Calculated properties

According to r2SCAN, SrCa$_{14}$La (space group P4/mmm, tetragonal) has a net magnetic moment of 0.00 μB/atom.

According to r2SCAN, MoCo (space group R-3m, rhombohedral) has a net magnetic moment of 0.57 μB/atom.

According to r2SCAN, Fr2KCuF6 (space group Fm-3m) has a net magnetic moment of 0.00 μB/atom.

According to r2SCAN, Y2C (space group Fd-3m) has a net magnetic moment of 0.16 μB/atom.

According to r2SCAN, CoPt5 (space group Amm2) has a net magnetic moment of 0.00 μB/atom.

At the r2SCAN level, Fe$_3$Co$_2$Ir (space group Cmmm, orthorhombic) shows a net magnetic moment of 2.33 μB/atom.

According to r2SCAN+U, Rb$_7$EuFe$_6$O$_2$(PO$_4$)$_8$ (space group P-1, triclinic) has a net magnetic moment of 0.29 μB/atom.

At the r2SCAN level, ScCo4Ge2 (space group P42/mnm) shows a net magnetic moment of 0.89 μB/atom.

At the r2SCAN level, Ni$_3$RhPt$_4$ (space group I4/mmm, tetragonal) shows a net magnetic moment of 0.62 μB/atom.

According to r2SCAN+rVV10, RbLiMnSe$_2$ (space group I-4m2, tetragonal) has a net magnetic moment of 0.00 μB/atom.

According to r2SCAN+U, Y$_2$CoRhO$_6$ (space group P2$_1$/c, monoclinic) has a net magnetic moment of 0.00 μB/atom.

At the r2SCAN level, YCoRu2Ga4 (space group R-3m) shows a net magnetic moment of 0.00 μB/atom.

At the r2SCAN level, CoNi$_2$ (space group Pm, monoclinic) shows a net magnetic moment of 1.11 μB/atom.

At the r2SCAN+rVV10 level, Pa$_2$H$_2$SeS$_2$ (space group R-3m, rhombohedral) shows a net magnetic moment of 0.29 μB/atom.

At the r2SCAN+U level, NiPuF6 (space group R-3) shows a net magnetic moment of 0.25 μB/atom.

At the r2SCAN+U level, Cu$_3$TiF$_8$ (space group C222, orthorhombic) shows a net magnetic moment of 0.08 μB/atom.

According to r2SCAN+rVV10, monoclinic Tl2UCl5F (space group Cm) has a net magnetic moment of 0.22 μB/atom.

According to r2SCAN, Mg$_4$NiRh$_5$ (space group P4/mmm, tetragonal) has a net magnetic moment of 0.24 μB/atom.

According to r2SCAN, VMn$_5$Co$_6$ (space group Cmmm, orthorhombic) has a net magnetic moment of 1.85 μB/atom.

According to r2SCAN, YWMnSi$_2$ (space group I-4m2, tetragonal) has a net magnetic moment of 0.52 μB/atom.

According to r2SCAN, Ba3Ta2N5F2 (space group I4/mmm) has a net magnetic moment of 0.03 μB/atom.

At the r2SCAN+rVV10 level, CuCoMnSe$_3$ (space group P2$_1$/m, monoclinic) shows a net magnetic moment of 0.22 μB/atom.

According to r2SCAN, CsZnRuF$_6$ (space group Imma, orthorhombic) has a net magnetic moment of 0.00 μB/atom.

According to r2SCAN, Ni$_5$Te (space group P-62m, hexagonal) has a net magnetic moment of 0.00 μB/atom.